HSE06 predicts that Pd2Te2IBr3 (space group Pm) has a calculated band gap Eg of 0.4 eV.

PBEsol gives Mg2VO3 (space group C2/m) a magnetic moment per atom of 0.0 μB/atom.

PET-OMat-S (machine-learned potential) gives 2H-Ag (+6.75% shear strain between [0001] and [11-20]) (remark: without LO-TO splitting) an ω_max(Γ) of 162 cm⁻¹.

LDA gives Sr3As2 (space group P-3m1) a calculated band gap Eg of 0.5 eV.